Calculated properties

orthorhombic Al8 Li3 Y3 (No. 71) was studied in PBE, where its net moment equals 0.00 μB/atom.
Within r²SCAN, trigonal Al3 Na1 O9 Ti2 (No. 147) is found to have a net moment of 0.00 μB/atom.
cubic Li2 Pt1 (No. 225) was studied in r²SCAN, where its calculated band gap equals 0.26 eV.
Within r²SCAN+U, orthorhombic Cu1 Mn1 Ni1 O4 (No. 74) is found to have a calculated band gap of 0.00 eV.